DFT results

At the rev-vdW-DF2 level, a sheet of Ga2Se5 in C2/m (2 layers) shows an ionization energy of 5.45 eV. At the HISS level, the (100) surface of LaAgOSe in P4/nmm (10.2 Å film) shows an ionization energy of 4.30 eV. According to r2SCAN+D3(BJ)-ATM, the Zr2N2O(001) surface in C2/m, no. 12 (12.2 Å film) has an ionization energy of 5.53 eV. According to DFT (PBEsol), the (010) surface of AgCuGeSe3 in Cc (18.1 Å film) has an ionization energy of 4.92 eV. According to SCAN+rVV10, a 2D sheet of HfSe2 in R-3m, no. 166 (2 layers) has an ionization energy of 5.83 eV. According to HLE17, the (110) surface of AlN in P42/mnm (5.6 Å film) has an ionization energy of 7.10 eV. Experiment gives AlN (P63mc) an ionisation energy of 9.5 eV (air-exposed epitaxial film, unchanged after sputter and anneal, synchrotron ARUPS). According to HISS, the (10-10) surface of LiOsF6 in R-3 (4.6 Å film) has an ionization energy of 10.29 eV. According to r2SCAN+D3(BJ)-ATM, the CaSnTeO6(11-20) surface in P312, no. 149 (10.6 Å film) has an ionization energy of 7.23 eV. At the sX-LDA level, the TaIrO4(100) surface in C2/m, no. 12 (5.9 Å film) shows an ionization energy of 8.21 eV. According to HISS, the (100) surface of CsAuS in Cmcm (10.4 Å film) (remark: doubtful: the k-mesh, or the interpolation on it, may be too coarse) has an ionization energy of 4.77 eV. According to optB88-vdW, the (100) surface of Ba2HgAsSb in P21/m (15.3 Å film) has an ionization energy of 3.15 eV. According to DFT (r2SCAN), the RbNaHg2Br6(11-20) surface in R-3, no. 148 (3.6 Å film) (remark: doubtful: the cells may differ in a second way, such as a distortion that only some of them made, so their differences needn't come from the stated change) has an ionization energy of 6.70 eV. According to hybrid DFT (HSE06), Te substituting for Br in a sheet of Sc2O2ClBr (1 in 4) (remark: doubtful) has an ionization energy of 6.84 eV. At the hybrid DFT (HSE06) level, the (11-20) surface of SrCaNI in R-3m (5.8 Å film) shows an ionization energy of 3.44 eV. According to HSE03, the Hg2Zn3Se4Te(010) surface in R3m, no. 160 (6.3 Å film) has an ionization energy of 5.85 eV. At the hybrid DFT (HSE06) level, the Cd2SnGeP4(100) surface in I-4, no. 82 (14.5 Å film) shows an ionization energy of 5.25 eV. According to HISS+SOC, a (010)-oriented slab of CsRbTlBi (about 9 Å thick (on the ordered crystal's own axes), with Na for the outermost Rb) has an ionization energy of 2.07 eV. According to DFT (PBEsol), a sheet of CuV2F12 has an ionization energy of 8.17 eV. At the hybrid DFT (HSE06) level, a (001) film of KMnO4 (about 11 Å thick) shows an ionization energy of 8.66 eV. According to DFT (r2SCAN), the Cu2CoBr4(101) surface in I-42m, no. 121 (14.8 Å film) has an ionization energy of 5.69 eV. At the DFT (r2SCAN) level, a sheet of GeTiSe3 in R-3 (2 layers) shows an ionization energy of 5.33 eV. According to optPBE-vdW, the CsNiBr3(11-20) surface in P6_3/mmc, no. 194 (14.8 Å film) has an ionization energy of 5.49 eV. At the r2SCAN+rVV10 level, the (001) face of ferberite (FeWO4) (4.9 Å film) shows an ionization energy of 5.16 eV. At the DFT (r2SCAN) level, a 2D sheet of V2MnBr6 in C2/m, no. 12 (2 layers) (remark: not the ground state) shows an ionization energy of 5.26 eV. At the DFT (r2SCAN) level, the Cs2AsF5(100) surface in I4mm, no. 107 (6.6 Å film) shows an ionization energy of 6.39 eV. According to HSE12, the (001) surface of BaSO4 in Pnma (3.6 Å film) has an ionization energy of 7.89 eV. According to DFT (LDA), the InAl3P4(010) surface in Cm, no. 8 (5.9 Å film) has an ionization energy of 5.85 eV. According to vdW-DF2, a 2D sheet of YHSe2 in P2_1/m, no. 11 (1 layer) has an ionization energy of 6.14 eV. According to N12, the Zn5S3Se2(100) surface in Imm2, no. 44 (7.7 Å film) has an ionization energy of 5.81 eV. According to DFT (LDA), the (010) surface of Rb2HOBr in P21/m (11.0 Å film) has an ionization energy of 4.73 eV. At the DFT (PBEsol) level, the Gd2ZrO5(001) surface in Cmcm, no. 63 (5.4 Å film) shows an ionization energy of 3.90 eV. At the DFT (PBEsol) level, the YTlSSe(11-20) surface in P6_3mc, no. 186 (10.1 Å film) shows an ionization energy of 4.25 eV.